{"formula": "InPtTh", "sg": "#189", "case": "neutral Th antisite on the In site, 27-atom simulation cell, with respect to the elemental phases", "xc": "DFT-r2SCAN", "defect formation enthalpy ΔH_f [eV]": 1.6}
{"formula": "B2 CoGa", "case": "substitutional Au impurity at the Co site, substitution level 1/16", "xc": "PET-OMat-S (machine-learned potential)", "energy of substitution [eV]": 1.4}